DFT results

Q: What does PBE+D3(BJ) give for W3ReSe8 (No. 187) (under 1.5 GPa)?
A: The (V − V_0)/V_0 is -2.808 %.

Task: estimate the DFT (PBEsol) result for InAlO3 (No. 194) (under 1.5 GPa).
Answer: (V − V_0)/V_0 -0.744 %

Task: estimate the DFT (PBEsol) result for YbPd2Pb2 (No. 139) (under 1.5 GPa).
Answer: (V − V_0)/V_0 -1.946 %

Task: estimate the DFT (PBEsol) result for hcp Tc (P63/mmc) (at 10 GPa).
Answer: (V − V_0)/V_0 -2.808 %

Task: estimate the r2SCAN meta-GGA result for trigonal K3NaCr2O8 (under 3 GPa).
Answer: (V − V_0)/V_0 -6.905 %

Task: estimate the DFT (PBEsol) result for KLaZr2O6 (P4/mmm) (at 2.5 GPa).
Answer: (V − V_0)/V_0 -1.446 %

Task: estimate the r2SCAN+D3(BJ) result for In2Al2N3Sb (No. 156) (under 0.5 GPa).
Answer: (V − V_0)/V_0 -0.661 %

Q: What does DFT (PBEsol) give for hexagonal close-packed Os (under 7.5 GPa)?
A: The (V − V_0)/V_0 is -1.617 %.

Task: estimate the rev-vdW-DF2 result for Cu2PbSnS5 (No. 156) (under 0.5 GPa).
Answer: (V − V_0)/V_0 -1.051 %

Q: What does PBE+D3(BJ) give for In2SeS (No. 156) (under 3 GPa)?
A: The (V − V_0)/V_0 is -7.704 %.

Task: estimate the DFT (PBEsol) result for Bi2InGaO6 (No. 187) (under 1.5 GPa).
Answer: (V − V_0)/V_0 -0.986 %

Q: What does DFT (PBEsol) give for CaAl2HfO6 (No. 155) (under 6 GPa)?
A: The (V − V_0)/V_0 is -2.854 %.

Task: estimate the r2SCAN meta-GGA result for Li6CSe (P-6m2) (at 3 GPa).
Answer: (V − V_0)/V_0 -6.625 %

Q: What does DFT (PBEsol) give for NaAsTe2 (No. 127) (under 3 GPa)?
A: The (V − V_0)/V_0 is -10.56 %.

Q: What does r2SCAN meta-GGA give for Hf3Nb3C4 (No. 156) (under 4 GPa)?
A: The (V − V_0)/V_0 is -2.065 %.

Task: estimate the DFT (PBEsol) result for LaYAl2O6 (No. 123) (under 20 GPa).
Answer: (V − V_0)/V_0 -7.665 %

Task: estimate the DFT (PBEsol) result for Au6GaAlF12 (No. 166) (under 5 GPa).
Answer: (V − V_0)/V_0 -5.072 %

Q: What does DFT (PBEsol) give for LiMoSO (R3m) (at 5 GPa)?
A: The (V − V_0)/V_0 is -4.505 %.

Q: What does DFT (PBEsol) give for ZrTiO4 (No. 115) (under 8 GPa)?
A: The (V − V_0)/V_0 is -3.967 %.

Task: estimate the DFT (PBEsol) result for Al8AsP3Sb4 (No. 160) (under 4.5 GPa).
Answer: (V − V_0)/V_0 -5.962 %

Q: What does DFT (PBE) give for tetragonal Ruddlesden-Popper Sr3Hf2O7 (No. 139) (under 2.5 GPa)?
A: The (V − V_0)/V_0 is -1.753 %.

Q: What does DFT (PBE) give for Ga2AsSb (P-4m2) (at 1 GPa)?
A: The (V − V_0)/V_0 is -1.650 %.

Task: estimate the r2SCAN meta-GGA result for Ti8Mo4CN3 (No. 164) (under 12 GPa).
Answer: (V − V_0)/V_0 -5.188 %

Task: estimate the rev-vdW-DF2 result for WMoP2Br2 (No. 187) (under 1.5 GPa).
Answer: (V − V_0)/V_0 -2.195 %

Task: estimate the rev-vdW-DF2 result for GeSi4C5 (No. 160) (under 1.5 GPa).
Answer: (V − V_0)/V_0 -1.835 %

Task: estimate the DFT (PBE) result for Cs2PdC2 (P-3m1) (at 2 GPa).
Answer: (V − V_0)/V_0 -7.527 %

Task: estimate the DFT (PBE) result for LuSiGeNbO8 (I-4m2) (at 4 GPa).
Answer: (V − V_0)/V_0 -1.998 %

Task: estimate the DFT (PBEsol) result for ilmenite-type MgGeO3 (under 3 GPa).
Answer: (V − V_0)/V_0 -1.630 %

Task: estimate the DFT (PBE) result for Cu2Co3Ni3 (No. 166) (under 5 GPa).
Answer: (V − V_0)/V_0 -2.604 %

Task: estimate the DFT (PBEsol) result for MgSnN2 (No. 156) (under 4 GPa).
Answer: (V − V_0)/V_0 -3.007 %

Task: estimate the DFT (PBEsol) result for Ti2InN MAX phase (under 3 GPa).
Answer: (V − V_0)/V_0 -1.906 %

Task: estimate the PBE+D3(BJ) result for beta-InSe (No. 194) (under 0.5 GPa).
Answer: (V − V_0)/V_0 -1.718 %